formula; case; functional; remark; quadrupole coupling C_Q of ⁷¹Ga [MHz]; field-gradient asymmetry η
amorphous InGaZnO4; "Ga atom (bonded to 4 O; 3.73 Å from the defect) at an O vacancy holding one H (charge -1; as H on metal; the missing O was bonded to 2 In, 1 Ga and 1 Zn; nearest metals Zn at 1.6 Å, Ga at 2.2 Å, In at 2.4 Å, Ga at 3.1 Å and In at 3.3 Å)"; r2SCAN meta-GGA; "such values missed their lab check; a learned potential made the glass; metals trap two of the electrons, and in HSE06 such forms are almost never as stable as charge +1"; 21.2; 0.77